Simulation summary

At the rev-vdW-DF2 level, the reaction NiCp(NO)(g) + HCHO(g) → Ni(s) + 5/2 C2H2(g) + CO(g) + H2(g) + NO(g) (remark: this method missed its lab check, putting depositions too far uphill) shows an electronic reaction energy of 6.70 eV, a reaction free energy with each gas at 1 bar (200 °C) of 3.67 eV, a reaction free energy with each gas at 1 bar (300 °C) of 3.13 eV and a reaction free energy with each gas at 1 bar (400 °C) of 2.58 eV.